Computed values

Mg<sub>4</sub>CuSe<sub>5</sub> (space group I4/mmm)
functional: SevenNet-0 (machine-learned potential)
B<sub>0</sub>: 61 GPa

TaNb3P4 (space group C2)
functional: PET-OMAD-S (machine-learned potential)
B<sub>0</sub>: 183 GPa

Ta<sub>3</sub>NbCN<sub>3</sub> (space group Cm)
functional: PET-OMAD-S (machine-learned potential)
B<sub>0</sub>: 244 GPa

Cu<sub>2</sub>Ni<sub>3</sub>SbO<sub>8</sub> (space group R-3m)
functional: CHGNet 0.3.0 (machine-learned potential)
B<sub>0</sub>: 105 GPa

MnFeAl<sub>2</sub> (space group P4/mmm)
functional: PET-OMat-S (machine-learned potential)
B<sub>0</sub>: 152 GPa

YInN2 (space group C2/m)
functional: PET-OMAD-S (machine-learned potential)
B<sub>0</sub>: 165 GPa

Mg<sub>3</sub>GaN (space group Pm-3m)
functional: r²SCAN
B<sub>0</sub>: 84 GPa

In<sub>3</sub>Te<sub>2</sub>S (space group P-3m1)
functional: MACE-MPA-0 (machine-learned potential)
B<sub>0</sub>: 32 GPa